DFT results

HSE06 gives orthorhombic BiSbO$_{4}$ (space group Pnna) a calculated energy band gap of 4.22 eV.

r2SCAN predicts that In8Ga6AlMoF32 (space group P-1) has a calculated energy band gap of 2.21 eV.

DD-r2SCANH gives MgTiN2 (space group Fd-3m) a calculated energy band gap of 0.88 eV.

r2SCANh gives monoclinic Cu$_{16}$Mg$_{7}$PtSi$_{8}$Se$_{24}$S$_{8}$ (space group Cm) a calculated energy band gap of 0.74 eV.

HSE06 with spin-orbit coupling gives monoclinic KBiTe$_{2}$ (space group C2/c) a calculated energy band gap of 1.11 eV.

HSE06 gives triclinic Re$_{2}$Se$_{3}$S (space group P$\bar{1}$) a calculated energy band gap of 1.87 eV.

r2SCAN predicts that cubic Ac$_{3}$O$_{4}$ (space group I$\bar{4}$3d) has a calculated energy band gap of 0.00 eV.

PBEsol gives orthorhombic MgIrGa (space group Pnma) a calculated energy band gap of 0.00 eV.